Q: What does PBE give for Hf1 O4 Si1 (110) [F-43m] (slab thickness = 8.7 Å)?
A: The average distance from each atom to its closest neighbor is 1.677 Å, the vertical distance between the film's topmost and bottommost nuclei is 8.705 Å and the shortest interatomic contact is 1.552 Å.

Q: What does PBE give for B2 Fe1 V1 (010) [Amm2] (slab thickness = 7.5 Å)?
A: The average distance from each atom to its closest neighbor is 1.946 Å, the vertical distance between the film's topmost and bottommost nuclei is 5.903 Å and the shortest interatomic contact is 1.697 Å.

Q: What does PBE give for ordered W0.5Mo0.5Si2 (100) [C2/m] (slab thickness = 11.8 Å)?
A: The average distance from each atom to its closest neighbor is 2.565 Å, the vertical distance between the film's topmost and bottommost nuclei is 10.30 Å and the shortest interatomic contact is 2.528 Å.

Task: estimate the PBEsol result for C2 Si1 W1 (11-20) [R3m] (slab thickness = 9.3 Å).
Answer: average distance from each atom to its closest neighbor 1.894 Å, vertical distance between the film's topmost and bottommost nuclei 8.026 Å and shortest interatomic contact 1.799 Å

Task: estimate the PBE result for L12 La3In (111) (slab thickness = 5.9 Å).
Answer: average distance from each atom to its closest neighbor 3.346 Å, vertical distance between the film's topmost and bottommost nuclei 2.845 Å and shortest interatomic contact 3.346 Å

Task: estimate the PBE result for orthorhombic ZnGeN2 (100) (slab thickness = 13.8 Å).
Answer: average distance from each atom to its closest neighbor 1.886 Å, vertical distance between the film's topmost and bottommost nuclei 12.24 Å and shortest interatomic contact 1.783 Å

Q: What does PBE give for the (11-20) surface of InAlPAs [R3m] (6.2 Å film)?
A: The average distance from each atom to its closest neighbor is 2.453 Å, the vertical distance between the film's topmost and bottommost nuclei is 4.888 Å and the shortest interatomic contact is 2.362 Å.

Q: What does PBEsol give for Pb2 Se1 Sn1 Te2 (10-10) [P-3m1] (slab thickness = 7.7 Å)?
A: The average distance from each atom to its closest neighbor is 2.932 Å, the vertical distance between the film's topmost and bottommost nuclei is 7.180 Å and the shortest interatomic contact is 2.844 Å.

Q: What does PBE give for the (100) surface of HfWO4 [I-4m2] (6.0 Å film)?
A: The average distance from each atom to its closest neighbor is 1.910 Å, the vertical distance between the film's topmost and bottommost nuclei is 5.981 Å and the shortest interatomic contact is 1.791 Å.

Task: estimate the rev-vdW-DF2 result for an isolated sheet of Mg1 O2 Pb1 [P4mm] (2L).
Answer: average distance from each atom to its closest neighbor 2.145 Å, distance between the outermost atomic planes 24.32 Å and mean interlayer d-spacing 13.55 Å

Task: estimate the PBE+D3(BJ) result for an isolated sheet of Pt2 S1 Se2 Te1 [P3m1] (2L).
Answer: average distance from each atom to its closest neighbor 2.530 Å, distance between the outermost atomic planes 17.31 Å and mean interlayer d-spacing 9.701 Å

Task: estimate the PBE result for Al4 Ni3 (001) [C2/m] (slab thickness = 4.6 Å).
Answer: average distance from each atom to its closest neighbor 2.395 Å, vertical distance between the film's topmost and bottommost nuclei 2.895 Å and shortest interatomic contact 2.386 Å

Task: estimate the PBE result for rhombohedral Bi (11-20) [R-3m] (slab thickness = 6.9 Å).
Answer: average distance from each atom to its closest neighbor 2.948 Å, vertical distance between the film's topmost and bottommost nuclei 4.289 Å and shortest interatomic contact 2.856 Å

Task: estimate the PBEsol result for the (100) surface of Ni2InBi [Pmn21] (8.1 Å film).
Answer: average distance from each atom to its closest neighbor 2.555 Å, vertical distance between the film's topmost and bottommost nuclei 6.360 Å and shortest interatomic contact 2.509 Å

Q: What does rev-vdW-DF2 give for a sheet of CuSnS2 [P4mm] (3 layers)?
A: The average distance from each atom to its closest neighbor is 2.428 Å, the distance between the outermost atomic planes is 9.235 Å and the mean interlayer d-spacing is 3.792 Å.

Task: estimate the PBE result for the (11-20) surface of Si2CGe [P3m1] (3.5 Å film).
Answer: average distance from each atom to its closest neighbor 1.932 Å, vertical distance between the film's topmost and bottommost nuclei 2.871 Å and shortest interatomic contact 1.778 Å

Task: estimate the PBEsol result for a thin film exposing the (001) face of Hf1 O2 (approximately 10 Å thick, with Se on the outermost O sites).
Answer: average distance from each atom to its closest neighbor 2.182 Å, distance between the outermost atomic planes 10.21 Å and separation between a replacement atom and the closest atom in the rest of the thin film 2.745 Å

Q: What does PBEsol give for a thin film exposing the (100) face of Si1 Ti1 (approximately 11 Å thick, with Zr on the outermost Ti sites)?
A: The average distance from each atom to its closest neighbor is 2.651 Å, the distance between the outermost atomic planes is 9.456 Å and the separation between a replacement atom and the closest atom in the rest of the thin film is 2.740 Å.

Task: estimate the PBE result for the (110) surface of NaYAgIn [P4mm] (10.3 Å film).
Answer: average distance from each atom to its closest neighbor 3.050 Å, vertical distance between the film's topmost and bottommost nuclei 8.373 Å and shortest interatomic contact 2.931 Å

Task: estimate the PBE result for ordered Zr0.5Ti0.5N (10-10) [R-3m] (slab thickness = 5.4 Å).
Answer: average distance from each atom to its closest neighbor 1.996 Å, vertical distance between the film's topmost and bottommost nuclei 4.240 Å and shortest interatomic contact 1.919 Å

Q: What does PBE give for Fe1 Sb4 Ti1 (100) [I422] (slab thickness = 13.3 Å)?
A: The average distance from each atom to its closest neighbor is 2.750 Å, the vertical distance between the film's topmost and bottommost nuclei is 12.18 Å and the shortest interatomic contact is 2.627 Å.

Q: What does PBE+D3(BJ) give for an isolated sheet of ordered Hf0.5Zr0.5Se2 [C2/m] (1 layer thick)?
A: The average distance from each atom to its closest neighbor is 2.677 Å, the distance between the outermost atomic planes is 3.182 Å, the unit-cell parameter a is 3.746 Å and the cell parameter along the b axis is 6.474 Å.

Task: estimate the PBE result for Ag3 Pd1 (100) [I4/mmm] (slab thickness = 6.2 Å).
Answer: average distance from each atom to its closest neighbor 2.839 Å, vertical distance between the film's topmost and bottommost nuclei 4.111 Å and shortest interatomic contact 2.813 Å

Task: estimate the PBE result for the (100) surface of Zn3STe2 [I-4m2] (4.2 Å film).
Answer: average distance from each atom to its closest neighbor 2.437 Å, vertical distance between the film's topmost and bottommost nuclei 3.701 Å and shortest interatomic contact 2.256 Å